DFT results

HSE06 ΔSCF on r²SCAN geometries predicts that the Ti(Hf)–V(O) complex in HfSiO4 (space group No. 141) (charge +2, atom: Ti with 7 O at 1.86 to 2.33 Å, part of the defect) (remark: such values missed their lab check, which had only other elements) has a Ti 2p core-level binding energy shift relative to substitutional Ti on the Hf site in charge state 0 of 0.59 eV.